Computed values

Compound	Symmetry	Case	measured	Functional	Result
Pd5Ag	P4/mmm	neutral O interstitial, 54-atom cell, Pd-rich	-	PBEsol	defect formation energy 1.03 eV
IrO₂	P4₂/mnm	As replacing O (As_O), 1 of 16 replaced	-	r2SCAN	density of states within about 0.4 eV of the Fermi level 0.461 states/eV per atom
Ru₄NbY₃	P4/mmm	-	-	PBEsol	density of states within about 0.2 eV of the Fermi level 0.447 states/eV per atom; shear modulus (Hill average) 60.76 GPa; Young's modulus (Hill average) 160.5 GPa; elastic constant C11 272.2 GPa; elastic constant C12 94.55 GPa; elastic constant C13 93.24 GPa
ZnWNb₁₄	P4/mmm	neutral Nb vacancy (V_Nb) (site 4 of 5), 32-atom host supercell	-	PBEsol	density of states within about 0.4 eV of the Fermi level 1.091 states/eV per atom
AuCuCs₂Cl₂Br₄ (100) surface	I4/mmm	14.9 Å thick	-	r2SCAN	computed smallest direct gap 0.772 eV
orthorhombic SnTi₃ (110) surface	-	10.0 Å thick	-	HSEsol	work function 4.69 eV
Ni2Si	P4/nmm	(100) surface, 15.3 Å film	Ni2Si (Pnma): work function 4.94 eV	MS1	work function 4.74 eV
NbHf₂TiO₈ (010) surface	Cmmm	10.2 Å thick	-	r2SCAN	net moment 0.03 μB per atom